DFT results

GGA-PBEsol gives YBi2O4I in P4/mmm (remark: doubtful) a phonon thermal conductivity along the c-axis at 300 K of 1.238 W/m-K.

GGA-PBEsol predicts that CaCd2As2 in P-3m1 (remark: doubtful) has a phonon thermal conductivity along the c-axis at 300 K of 2.051 W/m-K.